DFT results

crystal	theory	remark	result
lanthanum hafnate (110) [Fd3̄m] with a VIr₃(110) [Pm3̄m] overlayer	r²SCAN+rVV10	-	closest atomic contact across the interface 1.78 Å; interface dipole potential 1.40 eV
interface between Zr₃V and a-HfSiO₄	r²SCAN with HSE06 band edges	a learned potential made the glass; doubtful	Φ_Bp 4.903 eV
Yb₃Si₅/zinc oxide (0001̄) Schottky junction	r²SCAN with HSE06 band edges	this method failed its lab check	Φ_Bn -0.05 eV; Φ_Bp 2.55 eV
Pm-3m HoHg(110) on C2/m SrBi2O4(100)	r²SCAN+rVV10	-	closest atomic contact across the interface 2.02 Å; interface dipole potential 1.96 eV